- OH-terminated amorphous Al2O3 (7.2 OH nm⁻²), pentakis(dimethylamido)tantalum adsorbed, 1.11 nm² cell: transition-state theory on r2SCAN+rVV10 (remark: not checked against measurements; crowded by its periodic images; includes a rearrangement of the surface; one patch of a glass that a learned potential made; the slab has a lower form) Arrhenius parameter E_a of molecular desorption at 250 °C 1.52 eV, lg(A/s⁻¹) for desorption of the undissociated molecule, T = 250 °C 22.2, log10 of the first-order rate constant for molecular desorption in s⁻¹ at 150 °C 4.0, log10 of the first-order rate constant for molecular desorption in s⁻¹ at 250 °C 7.5, log10 of the first-order rate constant for molecular desorption in s⁻¹ at 350 °C 9.9, log10 of the first-order rate constant for molecular desorption in s⁻¹ at 450 °C 11.6
- clean ruthenium (0001) surface, HfI4 adsorbed on a full inhibitor layer of acetylacetone (enol) (bound by Hacac → C5H7O2* + ½ H2; 2.5 per nm²), less one molecule per cell,, 1.57 nm² cell: transition-state theory on r2SCAN+rVV10 (remark: not checked against measurements; with estimated vibrations) Arrhenius parameter E_a of molecular desorption at 250 °C 1.98 eV, lg(A/s⁻¹) for desorption of the undissociated molecule, T = 250 °C 18.5, log10 of the first-order rate constant for molecular desorption in s⁻¹ at 150 °C -5.1, log10 of the first-order rate constant for molecular desorption in s⁻¹ at 250 °C -0.5, log10 of the first-order rate constant for molecular desorption in s⁻¹ at 350 °C 2.5
- a-Si3N4 with an areal density of 4.3 per nm² for NH2 and 4.3 per nm² for NH, RuO4 adsorbed on a full inhibitor layer of acetic acid (bound by AcOH + NH2* → C2H3O2* + NH3; 4.3 per nm²), less one molecule per cell,, 1.16 nm² cell: transition-state theory on HSE06-D3(BJ)//r2SCAN+rVV10 (remark: not checked against measurements; one patch of a glass that a learned potential made; the slab has a lower form; with estimated vibrations) Arrhenius parameter E_a of molecular desorption at 250 °C 0.51 eV, log10 of the first-order rate constant for molecular desorption in s⁻¹ at 150 °C 9.2, log10 of the first-order rate constant for molecular desorption in s⁻¹ at 250 °C 10.4, log10 of the first-order rate constant for molecular desorption in s⁻¹ at 350 °C 11.2
- amorphous SiO2 with 4.1 OH per nm², MoCl5 adsorbed on a full inhibitor layer of butyl(dimethylamino)dimethylsilane (bound by SiMe2(nBu)(NMe2) + H* → SiC6H15* + C2H7N; 2.1 per nm²), less one molecule per cell,, 1.45 nm² cell: transition-state theory on optB88-vdW//r2SCAN+rVV10 (remark: not checked against measurements; one patch of a glass that a learned potential made; the slab has a lower form; with estimated vibrations) Arrhenius parameter E_a of molecular desorption at 400 °C 0.76 eV, log10 of the first-order rate constant for molecular desorption in s⁻¹ at 250 °C 9.2, log10 of the first-order rate constant for molecular desorption in s⁻¹ at 400 °C 10.8, log10 of the first-order rate constant for molecular desorption in s⁻¹ at 550 °C 11.9
- OH-terminated amorphous HfO2 (6.7 OH nm⁻²), methanethiol adsorbed, 1.19 nm² cell: transition-state theory on ωB97M-V//r2SCAN+rVV10 (remark: not checked against measurements; one patch of a glass that a learned potential made) Arrhenius parameter E_a of molecular desorption at 250 °C 0.77 eV, log10 of the first-order rate constant for molecular desorption in s⁻¹ at 150 °C 7.2, log10 of the first-order rate constant for molecular desorption in s⁻¹ at 250 °C 8.9, log10 of the first-order rate constant for molecular desorption in s⁻¹ at 350 °C 10.1, log10 of the first-order rate constant for molecular desorption in s⁻¹ at 450 °C 11.0
- clean TiN (100) facet, MoO2Br2 adsorbed on a full inhibitor layer of acetylacetone (enol) (bound by Hacac → C5H7O2* + ½ H2; 3.4 per nm²), less one molecule per cell,, 1.78 nm² cell: transition-state theory on r2SCAN+rVV10 (remark: not checked against measurements; the adsorbed precursor is ionized, so this holds only at about one per cell; with estimated vibrations) Arrhenius parameter E_a of molecular desorption at 400 °C 1.03 eV, lg(A/s⁻¹) for desorption of the undissociated molecule, T = 400 °C 17.0, log10 of the first-order rate constant for molecular desorption in s⁻¹ at 250 °C 7.0, log10 of the first-order rate constant for molecular desorption in s⁻¹ at 400 °C 9.3, log10 of the first-order rate constant for molecular desorption in s⁻¹ at 550 °C 10.6
- bare Cu(111), tetrakis(ethylmethylamido)hafnium adsorbed on a full inhibitor layer of 3-hexyne (bound by hexyne → C6H9* + ½ H2; 2.7 per nm²), less one molecule per cell,, 1.48 nm² cell: transition-state theory on optB88-vdW//r2SCAN+rVV10 (remark: not checked against measurements; with estimated vibrations) Arrhenius parameter E_a of molecular desorption at 250 °C 1.20 eV, log10 of the first-order rate constant for molecular desorption in s⁻¹ at 150 °C 6.1, log10 of the first-order rate constant for molecular desorption in s⁻¹ at 250 °C 8.9, log10 of the first-order rate constant for molecular desorption in s⁻¹ at 350 °C 10.7
- amorphous WO3 with 4.1 OH/nm² (model of the native oxide on W), trichloro(cyclopentadienyl)hafnium adsorbed, 1.46 nm² cell: transition-state theory on HSE06-D3(BJ)//r2SCAN+rVV10 (remark: not checked against measurements; one patch of a glass that a learned potential made) Arrhenius parameter E_a of molecular desorption at 250 °C 1.23 eV, log10 of the first-order rate constant for molecular desorption in s⁻¹ at 150 °C 3.5, log10 of the first-order rate constant for molecular desorption in s⁻¹ at 250 °C 6.3, log10 of the first-order rate constant for molecular desorption in s⁻¹ at 350 °C 8.2, log10 of the first-order rate constant for molecular desorption in s⁻¹ at 450 °C 9.5
- amorphous-like RuO2 layer on Ru(0001) with 3.8 surface OH per nm² (modelling Ru's native oxide), RuO4 adsorbed, 1.57 nm² cell: transition-state theory on r2SCAN+rVV10 (remark: not checked against measurements; a structure isn't fully relaxed; includes a rearrangement of the surface; its electronic state is in doubt; one patch of a glass that a learned potential made) Arrhenius parameter E_a of molecular desorption at 250 °C 2.42 eV, lg(A/s⁻¹) for desorption of the undissociated molecule, T = 250 °C 18.0, log10 of the first-order rate constant for molecular desorption in s⁻¹ at 150 °C -10.8, log10 of the first-order rate constant for molecular desorption in s⁻¹ at 250 °C -5.3, log10 of the first-order rate constant for molecular desorption in s⁻¹ at 350 °C -1.6, log10 of the first-order rate constant for molecular desorption in s⁻¹ at 450 °C 1.1
- bare W(110), HfI4 adsorbed on a full inhibitor layer of aniline (bound by aniline → C6H6N* + ½ H2; 2.0 per nm²), 1.48 nm² cell: transition-state theory on rev-vdW-DF2//r2SCAN+rVV10 (remark: not checked against measurements; the inhibitors move aside, over an unknown barrier; with estimated vibrations) Arrhenius parameter E_a of molecular desorption at 250 °C 2.83 eV, log10 of the first-order rate constant for molecular desorption in s⁻¹ at 150 °C -15.0, log10 of the first-order rate constant for molecular desorption in s⁻¹ at 250 °C -8.5, log10 of the first-order rate constant for molecular desorption in s⁻¹ at 350 °C -4.1
- hydroxylated m-ZrO2(-111) slab carrying 4.5 bridging OH per nm², (cyclopentadienyl)trimethoxohafnium adsorbed, 1.33 nm² cell: transition-state theory on HSE06-D3(BJ)//r2SCAN+rVV10 (remark: not checked against measurements; includes a rearrangement of the surface) Arrhenius parameter E_a of molecular desorption at 250 °C 3.63 eV, log10 of the first-order rate constant for molecular desorption in s⁻¹ at 150 °C -19.5, log10 of the first-order rate constant for molecular desorption in s⁻¹ at 250 °C -11.2, log10 of the first-order rate constant for molecular desorption in s⁻¹ at 350 °C -5.6, log10 of the first-order rate constant for molecular desorption in s⁻¹ at 450 °C -1.5
- OH-terminated amorphous TiO2 (4.1 OH nm⁻²), tetrakis(dimethylamido)titanium adsorbed on a full inhibitor layer of aniline (bound by aniline + OH* → C6H6N* + H2O; 2.7 per nm²), less one molecule per cell,, 1.46 nm² cell: transition-state theory on optB88-vdW//r2SCAN+rVV10 (remark: not checked against measurements; one patch of a glass that a learned potential made; with estimated vibrations) Arrhenius parameter E_a of molecular desorption at 250 °C 1.70 eV, log10 of the first-order rate constant for molecular desorption in s⁻¹ at 150 °C 1.1, log10 of the first-order rate constant for molecular desorption in s⁻¹ at 250 °C 5.0, log10 of the first-order rate constant for molecular desorption in s⁻¹ at 350 °C 7.6